| compound | symmetry | case | functional | remark | result |
|---|---|---|---|---|---|
| Nb2WS6 | C2/m | - | r2SCAN+D3(BJ) | doubtful | density of states within about 0.2 eV of the Fermi level 0.300 states/eV per atom |
| (1 0 0)-oriented In3AsS2 surface | Immm | film thickness 7.9 Å | HSE06 | - | work function 4.6 eV |
| tavorite LiPVO4F | - | - | GGA-PBEsol | - | density of states within about 0.4 eV of the Fermi level 0.391 states/eV per atom; spin polarisation near the Fermi level 100 %; largest spin moment on one atom 1.645 μB |
| Al6InSb7 | R3m | neutral aluminum vacancy defect (Vac_Al) (site 6 of 6), 42-atom supercell, referenced to the pure elements | LDA | doubtful: it includes the strain energy of another functional's geometry | defect formation energy 2.9 eV |
| CdCaBaPAs | Cmc2_1 | - | MS0 | doubtful | mean electron mass 0.38 electron masses |
| GaRh2CaGe | I4mm | - | GGA-PBEsol | - | density of states within about 0.4 eV of the Fermi level 0.407 states/eV per atom |
| PtY2Te | - | slab cut parallel to the (11-20) plane, approximately 12 Å thick, indexed in the ordered unit cell, with Ir on the outermost Pt sites | GGA-PBEsol | doubtful: the average over energy may be far from the value at the Fermi level itself, and can even change the other way | density of states within about 0.2 eV of the Fermi level 0.436 states/eV per atom |
| Al2GaIn3N6 | R3 | boron incorporated on the gallium sublattice (B_Ga), 1/4 substitution | GGA-PBEsol | - | substitution energy 1.4 eV |